Simulation summary

When an O atom (neighbours Zn at 1.87 Å (which has 4 O), In at 2.07 Å (6 O), In at 2.18 Å (5 O), In at 2.60 Å (6 O)) in amorphous InGaZnO4 (defect-free, quenched sample 2, 1 eV broadening, energy scale calibrated to ZnO's measured peak) is calculated with r²SCAN with a full core hole (remark: not checked against measurements; a learned potential made the glass), the peak cross-section of the O K-edge absorption (1st of 2 peaks) is 1.09 Mb and the peak cross-section of the O K-edge absorption (2nd of 2 peaks) is 0.75 Mb.